DFT results

compound; space group; case; functional; remark; 0 K emission peak width (FWHM) for capture of a VBM hole by the 0 charge state [eV]
alpha-quartz SiO2; P3221; Nb on Si's site, net spin 0 μB at charge +1 and 1 μB at charge 0; hybrid DFT (HSE06); such values missed their lab check; 0.65